First-principles data

Q: What does DFT-PBE give for Cd₂SSe [P3m1, No. 156] (uniaxial strain ε = +0.75% along [0001])?
A: The lowest zone-center optical phonon frequency (negative if imaginary) is 36.87 cm⁻¹.

As measured, ZrO2 (tetragonal, P42/nmc) has a refractive index of 2.05 (film, visible region, approximate). As measured, unstrained ZrO2 (phase not stated) has a size of the birefringence of 0.07. As measured, unstrained ZrO2 (tetragonal, P42/nmc) has an electronic permittivity of 4.9 (orientation average).
Task: estimate the DFT-PBE result for t-zirconium(IV) oxide ((001) in-plane biaxial strain of +3.6%, no out-of-plane cell relaxation).
Answer: lowest zone-center optical phonon frequency (negative if imaginary) -69.76 cm⁻¹, mean electronic dielectric constant ε∞ 5.555, orientationally averaged refractive index in the long-wavelength limit 2.357 and optical anisotropy Δn (ne − no) -0.249

Task: estimate the CHGNet 0.3.0 (machine-learned potential) result for barium zinc vanadium oxide (BaZnVO₄) [I4mm, No. 107].
Answer: lowest zone-center optical phonon frequency (negative if imaginary) 48.89 cm⁻¹

Q: What does DFT-PBEsol give for rock-salt strontium monotelluride [Fm3̄m, No. 225] ((001) in-plane biaxial strain of +3%, no out-of-plane cell relaxation)?
A: The lowest zone-center optical phonon frequency (negative if imaginary) is 95.33 cm⁻¹ and the mean electronic dielectric constant ε∞ is 6.028.

Task: estimate the SevenNet-l3i5+D3(BJ) (machine-learned potential) result for strontium scandium bismuth oxide (Sr₂ScBiO₆) [C2/c, No. 15].
Answer: lowest zone-center optical phonon frequency (negative if imaginary) -91.88 cm⁻¹

Task: estimate the PET-OMat-S+D3(BJ) (machine-learned potential) result for indium scandium nitride (In₂ScN₃) [Cmc2₁, No. 36].
Answer: lowest zone-center optical phonon frequency (negative if imaginary) 98.44 cm⁻¹

Task: estimate the DFT-PBEsol result for HfVN2 [P-6m2] (-1.2% biaxial strain in the (0001) plane).
Answer: lowest zone-center optical phonon frequency (negative if imaginary) 163.3 cm⁻¹

Q: What does EAM (force field) give for MoSi2-type Au2Al [I4/mmm]?
A: The lowest zone-center optical phonon frequency (negative if imaginary) is 95.27 cm⁻¹.

Task: estimate the PBE+D3(BJ) result for zinc mercury iodide (ZnHgI₄) [P4̄m2, No. 115] (ε_biax = +2.4% in the (001) plane).
Answer: lowest zone-center optical phonon frequency (negative if imaginary) 15.96 cm⁻¹

Task: estimate the PET-OMAD-S (machine-learned potential) result for the Lu-Al-Sn compound LuAlSn [Imma, No. 74].
Answer: lowest zone-center optical phonon frequency (negative if imaginary) -66.45 cm⁻¹

Q: What does PBE+D3(BJ) give for zinc-blende copper monobromide (uniaxial strain ε = +2% along [111])?
A: The lowest zone-center optical phonon frequency (negative if imaginary) is 147.3 cm⁻¹.

Task: estimate the DFT-PBEsol result for L12 TiPt3 [Pm-3m] (+1.2% biaxial strain in the (001) plane).
Answer: lowest zone-center optical phonon frequency (negative if imaginary) 95.92 cm⁻¹

Q: What does SevenNet-l3i5+D3(BJ) (machine-learned potential) give for scandium indium nitride (Sc₄InN₅) [R3̄m, No. 166]?
A: The lowest zone-center optical phonon frequency (negative if imaginary) is 98.65 cm⁻¹.

Task: estimate the DFT-PBE result for Ag2TiMoO6 [P4/mmm].
Answer: lowest zone-center optical phonon frequency (negative if imaginary) -229.3 cm⁻¹

Task: estimate the DFT-PBEsol result for a sheet of In2TeSe (+2% uniaxial strain in its plane, at right angles to a shortest lattice vector, other dimensions held).
Answer: lowest zone-center optical phonon frequency (negative if imaginary) 33.25 cm⁻¹

Q: What does GFN1-xTB (tight binding) give for NiSi (nickel monosilicide) [Pmmn, No. 59] (pressurized to 12 GPa) (remark: doubtful: it relaxed to a cell whose proportions differ from the given one's by over 8%)?
A: The lowest zone-center optical phonon frequency (negative if imaginary) is 125.5 cm⁻¹.

In the lab, unstrained BaO2 (I4/mmm) shows a refractive index of 1.775 (at 589 nm, middle principal value).
Task: estimate the DFT-PBEsol result for tetragonal BaO2 [I4/mmm] (+0.8% biaxial strain in the (100) plane).
Answer: lowest zone-center optical phonon frequency (negative if imaginary) 156.3 cm⁻¹, mean electronic dielectric constant ε∞ 3.651 and orientationally averaged refractive index in the long-wavelength limit 1.911

Q: What does DFT-PBE give for θ-tantalum(III) nitride (uniaxial strain ε = +3.6% along [0001])?
A: The lowest zone-center optical phonon frequency (negative if imaginary) is 465.5 cm⁻¹.

Task: estimate the DFT-PBE result for orthorhombic ruthenium ditelluride.
Answer: lowest zone-center optical phonon frequency (negative if imaginary) 100.7 cm⁻¹

Task: estimate the PBEsol+D3(BJ) result for InTe (indium(II) telluride) [P6₃/mmc, No. 194].
Answer: lowest zone-center optical phonon frequency (negative if imaginary) 26.26 cm⁻¹

Q: What does PBE+D3(BJ) give for Al₂AsN [P4/mmm, No. 123] (uniaxial ε_[100] = -4.5%, ε⊥ = 0)?
A: The lowest zone-center optical phonon frequency (negative if imaginary) is -324.7 cm⁻¹.

Task: estimate the AM05 result for CuAlTe2 [P3m1].
Answer: lowest zone-center optical phonon frequency (negative if imaginary) 34.97 cm⁻¹

Task: estimate the DFT-PBE result for matlockite-type CaFCl.
Answer: lowest zone-center optical phonon frequency (negative if imaginary) 132.0 cm⁻¹

Task: estimate the MACE-MPA-0+D3(BJ) (machine-learned potential) result for strontium hafnium titanium oxide (Sr₂HfTiO₆) [I4/m, No. 87].
Answer: lowest zone-center optical phonon frequency (negative if imaginary) -37.14 cm⁻¹

Task: estimate the MACE-MPA-0 (machine-learned potential) result for Na2Hg2CS [P-6m2] (remark: doubtful: it relaxed to a cell whose proportions differ from the given one's by over 8%).
Answer: lowest zone-center optical phonon frequency (negative if imaginary) -71.73 cm⁻¹

Task: estimate the AIREBO (force field) result for a freestanding sheet of C (carbon) (ΔL/L0 = +2% along the in-plane direction orthogonal to a shortest lattice vector, other dimensions clamped).
Answer: lowest zone-center optical phonon frequency (negative if imaginary) 519.0 cm⁻¹

Task: estimate the DFT-PBE result for GeSi₂O₆ [C2, No. 5] (uniaxial strain ε = +2% along [100]).
Answer: lowest zone-center optical phonon frequency (negative if imaginary) 109.1 cm⁻¹

Q: What does PET-OMAD-S (machine-learned potential) give for yttrium lead tantalum oxide (YPb₂TaO₆) [Amm2, No. 38]?
A: The lowest zone-center optical phonon frequency (negative if imaginary) is 43.87 cm⁻¹.

Q: What does MACE-MPA-0 (machine-learned potential) give for ZrSi₅N₈ [R3̄m, No. 166]?
A: The lowest zone-center optical phonon frequency (negative if imaginary) is 114.5 cm⁻¹.

Q: What does PET-OMat-S (machine-learned potential) give for B1 sodium hydride (ε_biax = -1% in the (001) plane)?
A: The lowest zone-center optical phonon frequency (negative if imaginary) is 427.8 cm⁻¹.

Task: estimate the rev-vdW-DF2 result for 1T-hafnium(IV) selenide (ε_biax = -4.5% in the (0001) plane).
Answer: lowest zone-center optical phonon frequency (negative if imaginary) 106.3 cm⁻¹

Task: estimate the PET-OMAD-S (machine-learned potential) result for rock-salt lanthanum monophosphide (ε_biax = -3% in the (001) plane).
Answer: lowest zone-center optical phonon frequency (negative if imaginary) 88.41 cm⁻¹